{"compound": "S5 Se2 Te1 Zn8", "space_group": "P3m1, #156", "system": "(0001) in-plane biaxial strain of -0.75%", "method": "HSE06", "optical absorption threshold at 10 per micron [eV]": 3.957, "optical reflectance for 589 nm light [%]": 18.73, "refractive index at 589 nm": 2.526, "extinction coefficient at 589 nm": 0.009, "refractive index at 193 nm": 3.071, "extinction coefficient at 193 nm": 1.803}
{"compound": "Mn1 Ni3 Sc2", "space_group": "Cmmm, #65", "system": "uniaxially strained by +0.8% along [001]", "method": "MACE-MPA-0 (machine-learned potential)", "E_strained − E_unstrained [meV per atom]": 0.243, "longitudinal stress in uniaxial tension (+) or compression (−) [GPa]": 0.672}
{"compound": "FeRu5Si4", "space_group": "P4/mmm", "method": "PBEsol", "remark": "not the ground state; without LO-TO splitting", "highest optical phonon frequency at Γ [cm^-1]": 465}
{"compound": "Se2 V5", "space_group": "I4/mmm, #139", "method": "r2SCAN+D3(BJ)", "average volume per atom [A^3/atom]": 15}